Computed values

| Crystal | Case | Theory | Remark | Franck–Condon shift dFC in charge state -1, from the geometry of charge state -2 [eV] | Huang–Rhys factor on the q = -1 potential energy surface, starting from the q = -2 structure | ħΩ (charge -1, -1/-2 configuration coordinate) [meV] | Franck–Condon shift dFC in charge state -2, from the geometry of charge state -1 [eV] | Huang–Rhys factor on the q = -2 potential energy surface, starting from the q = -1 structure | ħΩ (charge -2, -1/-2 configuration coordinate) [meV] |
|---|---|---|---|---|---|---|---|---|---|
| Si | substitutional Zn neighboring an interstitial C atom, μ_tot(q = -1) = 1 μB, μ_tot(q = -2) = 0 μB, q = -1 in a metastable atomic configuration | DD-r²SCAN | the same atoms are lower as another defect; such values missed their lab check | 0.10 | 3.1 | 31 | 0.10 | 3.1 | 32 |